Calculated properties

HfMoSe2Te2 (P3m1, trigonal) was studied in r²SCAN+rVV10, where its density ρ equals 7.524 g/cm^3, its mean distance to the closest neighbouring atom equals 2.669 Å, its a-axis length equals 3.654 Å, its length of lattice vector c equals 13.12 Å and its average distance from the Mo site to its 6 nearest neighbors equals 2.670 Å.
Within DFT (PBEsol), YGe2TaO6 (P4/mmm) is found to have a density ρ of 6.088 g/cm^3, a mean distance to the closest neighbouring atom of 2.145 Å, an a-axis length of 4.113 Å, a length of lattice vector c of 8.239 Å and an average distance from the Y site to its 6 nearest neighbors of 2.098 Å.
Within DFT (PBEsol), Se3ThZn (Cmcm, orthorhombic) is found to have a density ρ of 7.764 g/cm^3, a mean distance to the closest neighbouring atom of 2.683 Å, an a-axis length of 4.045 Å, a lattice parameter b of 12.52 Å, a length of lattice vector c of 9.025 Å and an average distance from the Zn site to its 6 nearest neighbors of 2.658 Å.
Within DFT (PBEsol), In2GaSb3N6 (Cm) is found to have a density ρ of 6.112 g/cm^3, a mean distance to the closest neighbouring atom of 2.020 Å, an a-axis length of 12.81 Å, a lattice parameter b of 3.373 Å, a length of lattice vector c of 9.640 Å and a β (conventional cell) of 102.4 deg.
Experimentally, LaAlO3 (pseudocubic perovskite, R-3c) has a density of 6.51 g/cm³ (single crystal, 298 K). lanthanum aluminate (P3m1, trigonal) was studied in DFT (PBEsol), where its density ρ equals 5.466 g/cm^3, its mean distance to the closest neighbouring atom equals 2.046 Å, its a-axis length equals 3.527 Å, its length of lattice vector c equals 6.032 Å and its average distance from the Al site to its 4 nearest neighbors equals 1.972 Å.
Cr2Ga6Ti (C222, orthorhombic) was studied in DFT (PBE), where its density ρ equals 6.598 g/cm^3, its mean distance to the closest neighbouring atom equals 2.638 Å, its a-axis length equals 4.960 Å, its lattice parameter b equals 8.577 Å, its length of lattice vector c equals 6.746 Å and its average distance from the Ga site to the atoms in its nearest-neighbour shell equals 2.904 Å.
Within DFT (PBEsol), Ta4VN5 (I4/m) is found to have a density ρ of 13.76 g/cm^3, a mean distance to the closest neighbouring atom of 2.123 Å, an a-axis length of 6.872 Å, a length of lattice vector c of 4.317 Å and an average distance from the Ta site to its 6 nearest neighbors of 2.189 Å.
Mo5TiN6 (P-3m1) was studied in DFT (PBE), where its density ρ equals 8.470 g/cm^3, its mean distance to the closest neighbouring atom equals 2.149 Å, its a-axis length equals 2.893 Å, its length of lattice vector c equals 16.55 Å and its average distance from the Mo site to its 6 nearest neighbors equals 2.186 Å.
Se3TeTi4 (P-6m2, hexagonal) was studied in DFT (PBE), where its density ρ equals 6.331 g/cm^3, its mean distance to the closest neighbouring atom equals 2.634 Å, its a-axis length equals 3.480 Å, its length of lattice vector c equals 13.90 Å and its average distance from the Se site to its 6 nearest neighbors equals 2.617 Å.
Experiment gives unstrained CoSi2 (cubic, Fm-3m) a density of 5 g/cm³. Within DFT-LDA, fluorite-type CoSi2 (Fm-3m) (+1.5% uniaxial strain along [110]) is found to have a density ρ of 5.184 g/cm^3, a mean distance to the closest neighbouring atom of 2.283 Å, a shortest Co–X distance (X in the first shell) of 2.283 Å, a maximum distance from Co to its first-shell neighbors of 2.293 Å and a mean ε_trans of -0.471 %.
sodium hexafluoroarsenate (Fm-3m, cubic) was studied in DFT (PBEsol), where its density ρ equals 2.646 g/cm^3, its mean distance to the closest neighbouring atom equals 1.816 Å, its a-axis length equals 8.103 Å and its average distance from the As site to its 6 nearest neighbors equals 1.747 Å.
Within r2SCAN meta-GGA, B2MgSi2 (Pnnm, orthorhombic) is found to have a density ρ of 2.469 g/cm^3, a mean distance to the closest neighbouring atom of 2.087 Å, an a-axis length of 5.631 Å, a lattice parameter b of 7.175 Å, a length of lattice vector c of 3.399 Å and an average distance from the Si site to its 3 nearest neighbors of 1.984 Å.